Relaxed structures from a DFT study of the gas-phase protolysis Rh(MeCp)(chd) + HCOOH → Rh(HCOO)(chd) + MeCpH; MeCpH: 1-methylcyclopentadiene, chd: 1,3-cyclohexadiene

They can include metastable forms and fragments. Learned potentials proposed many of the starting structures.

The reactants' complex (13 C, 17 H, 2 O and 1 Rh atoms, singlet), relaxed in ωB97X-D3(BJ):
33
pbc="F F F"
Rh -0.232 0.33 0.224
C 0.123 -2.629 1.629
H 0.324 -3.145 2.582
H -0.849 -2.979 1.251
H 0.901 -2.927 0.911
C 0.119 -1.141 1.825
C -1.014 -0.331 2.168
H -2.034 -0.687 2.312
C -0.557 1.019 2.289
H -1.177 1.882 2.531
C 0.86 1.039 2.093
H 1.501 1.918 2.159
C 1.276 -0.292 1.805
H 2.292 -0.63 1.598
C 0.237 0.079 -1.801
H 1.252 -0.183 -2.113
C -0.164 1.434 -1.557
H 0.526 2.272 -1.686
C -1.468 1.556 -0.976
H -1.726 2.546 -0.583
C -2.638 0.747 -1.513
H -3.022 1.22 -2.436
H -3.46 0.787 -0.781
C -2.209 -0.707 -1.768
H -2.808 -1.4 -1.156
H -2.378 -0.998 -2.82
C -0.743 -0.891 -1.416
H -0.396 -1.931 -1.378
O 3.676 -0.513 -0.89
C 3.864 0.674 -0.822
H 4.82 1.169 -1.091
O 2.973 1.583 -0.419
H 2.133 1.129 -0.174
